Mo3Si (Pm-3n), Br trapped at a vacancy of Mo, Br next to 6 Mo and 3 Si by RPBE on rescaled r2SCAN geometries (remark: not checked against measurements; the small cell strains the interstitial, raising its energy) → binding energy E_b between the vacancy and the Br interstitial (zero-point vibrations omitted, positive if binding is favourable) 6.83 eV, zero-point-corrected vacancy binding energy E_bind of interstitial Br (ZPE from r2SCAN, positive when binding is favorable) 6.85 eV